Simulation summary

| Compound | Space group | Case | Functional | Remark | Surface energy γ [J/m2] |
|---|---|---|---|---|---|
| NiPdLaSb2(100) surface | P4/nmm | 6.8 Å film | r2SCAN | - | 0.90 |
| Ta2VW3 | P4/mmm | (110) surface, 8.9 Å film | HSE06 | doubtful: it includes the strain energy of another functional's geometry | 3.15 |
| SnAuSc(10-10) surface | P6_3mc | 11.8 Å film | HSEsol | doubtful: it includes the strain energy of another functional's geometry | 1.60 |
| IrSc3O(10-10) surface | R-3c | 5.3 Å film | SevenNet-0 (machine-learned potential) | - | 0.96 |